Calculated properties

RPBE + transition-state theory with r2SCAN vibrations predicts that V_Al-V_Ti divacancy in Al3Ti (titanium trialuminide) (I4/mmm) (Strukturbericht D0_22) (remark: the same calculation in r2SCAN missed its lab check on diffusion in compounds) has a base-10 logarithm of the point-defect diffusivity (cm²/s) at 300 °C for migration within the basal plane of -13.1.
RPBE//rev-vdW-DF2 predicts that SiF2 on Si-terminated NbSi2(10-12) (remark: the same calculation in rev-vdW-DF2 missed its lab check on binding energies) has an adsorption free energy in the harmonic approximation at 200 °C and 10 Pa of -0.13 eV, an adsorption free energy in the harmonic approximation at 300 °C and 10 Pa of 0.12 eV and an adsorption free energy in the harmonic approximation at 400 °C and 10 Pa of 0.36 eV.
HISS gives H at an interstitial site paired with F at an interstitial site in InGaZnO4 (IGZO) (P2/m) (ordered cations, spin moment of 2 μB in the +2 charge state and 1 μB in the +1 charge state) (remark: the same atoms are lower as another defect; such values missed their lab check) an accepting-mode phonon energy ħΩ for charge state +2, along the +2/+1 configuration coordinate of 31 meV, a lattice relaxation energy in charge state +1, starting from the relaxed structure of charge state +2 of 1.38 eV, a Huang–Rhys factor in charge state +1, starting from the geometry of charge state +2 of 39, an accepting-mode phonon energy ħΩ for charge state +1, along the +2/+1 configuration coordinate of 31 meV and an emission FWHM at 0 K for electron capture in charge state +2 of 0.53 eV.
PBEsol gives the 1/2⟨111⟩ edge dislocation in Ta (Im-3m) (Burgers vector 1/2⟨111⟩, line along ⟨112⟩, glide plane (110), dipole array with cores 25 Å apart) (remark: not checked against measurements) a core energy for a core radius of one Burgers vector of 0.335 eV/Å, a total dislocation energy per unit length, core plus elastic of 1.122 eV/Å, a pre-logarithmic factor of the dislocation elastic energy of 0.420 eV/Å and a ΔV/L of the dislocation of 1.3 Å³/Å.
rev-vdW-DF2 predicts that Rh(CH2CHCH2)(CO)2 adsorbate on Si-terminated RhSi(011) with the MnP structure (lattice axes b < a < c) has a shortest Rh-Si distance (adsorbate Rh, surface Si) of 2.42 Å, a shortest bond from adsorbate Rh to surface Rh of 2.72 Å, a shortest C-Si distance (adsorbate C, surface Si) of 1.93 Å, a shortest C-Rh distance (adsorbate C, surface Rh) of 2.05 Å, a max. Rh-C bond length (adsorbate) of 2.32 Å and a longest carbon-carbon bond length in the adsorbate of 1.50 Å.
harmonic transition-state theory on rev-vdW-DF2 gives the reaction AlH(MeCp)* → Al(MeCp)* + H* on Al/Sc-terminated Al3Sc(111) (remark: this method missed its lab check on barriers) a log10 k_f(200 °C) in s⁻¹ of 11.3, a log10 k_f(300 °C) in s⁻¹ of 11.6, a log10 k_f(400 °C) in s⁻¹ of 11.9 and a log10(k_rev/s⁻¹) at 300 °C, per site at unit coverages of 10.1.
r2SCAN+rVV10 gives a rearranged form of α-cristobalite SiO2(101) with NH2, after replacing 2.5 NH2 per nm² by Cl (1.63 nm² surface cell) (remark: the surface is metastable, as it has a lower form) a VBM of the upper half of the slab vs. vacuum of -6.56 eV and a LUMO level of the upper half of the slab relative to vacuum of -1.14 eV.
optB88-vdW//r2SCAN+rVV10 predicts that the reaction SiH(NMe2)3 → Si(NMe2)3* + H* (SiH(NMe2)3 = tris(dimethylamino)silane) at a full inhibitor layer of (dimethylamino)trimethylsilane (bound by SiMe3(NMe2) → SiC5H14N* + ½ H2; 1.9 per nm²) on clean Ru(0001) surface (1.57 nm² supercell) (remark: not checked against measurements; the inhibitors move aside, over an unknown barrier) has a reaction energy from the separated reactants to the adsorbed products of -0.98 eV.
scalar-relativistic CCSD(T) predicts that the B + Cd system (two neutral atoms in free space) (pair energy minus the sum of the isolated-atom energies, lowest state found) (remark: not checked against measurements) has a potential energy of interaction with the atoms 0.9 Å apart of 65.62 eV, a potential energy of interaction with the atoms 1 Å apart of 41.99 eV, a potential energy of interaction with the atoms 1.1 Å apart of 27.57 eV, a potential energy of interaction with the atoms 1.2 Å apart of 18.42 eV, a potential energy of interaction with the atoms 1.3 Å apart of 12.41 eV and a potential energy of interaction with the atoms 1.4 Å apart of 8.372 eV.
HSE06 predicts that interstitial Mo in monoclinic HfO2 (P21/c) (net spin 1 μB at charge +5 and 2 μB at charge +4) (remark: the spin is unsure; an unsure charge correction; such energies were too low in their lab check) has a vertical emission energy for recombination of a conduction band electron with the defect in charge state +5 of 3.44 eV and a Franck-Condon photoionization energy for electron release from charge +4 of 5.36 eV.
PBEsol + Boltzmann transport with a constant mean free path gives hexagonal titanium diboride (r2SCAN-optimized geometry) (remark: not checked against measurements) a transverse ordinary magnetoresistance Δρ/ρ_0 (three-axis mean, B × mean free path = 100 T·nm) of 2.8 %, a transverse ordinary magnetoresistance Δρ/ρ_0 (three-axis mean, B × mean free path = 1000 T·nm) of 100 %, a longitudinal orbital magnetoresistance Δρ/ρ at Bℓ = 100 T nm, averaged over three axes of 2.2 % and a longitudinal orbital magnetoresistance Δρ/ρ at Bℓ = 1000 T nm, averaged over three axes of 52 %.
r2SCAN+rVV10 gives one Mn atom on free-standing graphene with a divacancy whose 4 rim atoms are replaced by N (remark: this method missed its lab check) a binding strength at the deepest site, measured from the isolated atom (positive if bound) of 6.68 eV, an energy relative to bulk Mn at its deepest site of -3.23 eV and a most favorable site energy, adatom on the perfect sheet as reference of -6.27 eV.